First-principles data

- polar orthorhombic Hf0.5Zr0.5O2 (space group Pca2_1) with 6.25% of the cations replaced by Y and 3.12% of the anions replaced by Cl, 0 GPa, Hf15Zr15Y2O62Cl2 quasirandom supercell, single configuration: DFT-LDA (remark: not checked against measurements) Hill bulk modulus 213 GPa, Hill shear modulus 106 GPa
- tetragonal (P42/nmc) HfO2 co-doped with 12.5 at.% La and 6.25 at.% Mo (cation basis), 0 GPa, Hf26La4Mo2O64 quasirandom supercell, single configuration: r²SCAN+rVV10 (remark: not checked against measurements; the tetragonal cell is distorted, and is tetragonal only on average) Hill bulk modulus 187 GPa, Hill shear modulus 60 GPa
- polar orthorhombic (Pca21) Hf0.5Zr0.5O2 with Ho on 18.8% of the cation sites and compensating vacancies on 4.69% of the O sites, stress-free, one quasi-random Hf13Zr13Ho6O61 cell: HSE06 hybrid DFT (remark: not checked against measurements; the polar phase is strongly distorted; a more distorted form of the stress-free polar phase is lower) Hill bulk modulus 191 GPa, Hill shear modulus 82 GPa
- monoclinic (P21/c) ZrO2 with Al on 6.25% of cation sites and Cl on 3.12% of anion sites, 0 GPa, Zr30Al2O62Cl2 quasirandom supercell, single configuration: r²SCAN+rVV10 (remark: not checked against measurements) Hill bulk modulus 203 GPa, Hill shear modulus 87 GPa